At the DFT-r2SCAN level, Y3Ru4Ge13 [Pm-3n] (remark: metallic, and in good metals electrons carry most of the heat) shows a B/G of 1.92, a P-wave velocity VP of 5.25 km/s, a transverse sound velocity of 2.91 km/s, a vm of 3.24 km/s, a TD of 367 K and a glass limit of κ_lat of 0.89 W/mK. Experiment gives Y3Ru4Ge13 (Pm-3n) a Debye temperature of 223 K (cubic Pm3n, single crystal, calorimetric).